DFT results

| Compound | Symmetry | Theory | Formation energy per atom [eV atom⁻¹] | lab value |
|---|---|---|---|---|
| cadmium beryllium telluride (CdBe3Te4) | I-42m, tetragonal | r2SCAN | -0.45 | - |
| magnesium hafnium nitride (MgHf3N4) | Pm-3m, cubic | r2SCAN | -1.83 | - |
| Heusler Co2TaAl | - | r2SCAN | -0.50 | - |
| BaPbSb2(PO4)4(P2O7) | P3, trigonal | r²SCAN+rVV10 | -2.16 | - |
| Mg4Hf2C | P-3m1 | r2SCAN | -0.33 | - |
| Ce6RuTe2 | P-62m | r²SCAN+rVV10 | -0.79 | - |
| chromium vanadium tungsten oxide (CrV2W3O17) | P1, triclinic | r²SCAN+rVV10 | -2.24 | - |
| strontium calcium lead oxide (SrCaPb2O6) | Pmn21, orthorhombic | r2SCAN | -1.94 | - |
| Pd2AgAu3 | Amm2 | r2SCAN | -0.10 | - |
| alpha-GeSe | - | r2SCAN | -0.20 | formation enthalpy = -50.3 kJ/mol, or -0.261 eV/atom (298.15 K, fluorine combustion calorimetry) |
| iron titanium nitride (FeTiN2) | R-3m, rhombohedral | r2SCAN | -1.00 | - |
| SrZn15SeS15 | Pc, monoclinic | r²SCANh | -1.08 | - |
| thorium rhenium carbide (Th3ReC4) | Pmmm, orthorhombic | r²SCAN+rVV10 | -0.32 | - |
| NiCuH | P4/nmm | r2SCAN | -0.01 | - |
| silver cadmium gallium oxide (AgCd2GaO4) | I-42m, tetragonal | r2SCAN | -1.25 | - |
| Ba4RuO6 | I4/mmm | r2SCAN | -2.47 | - |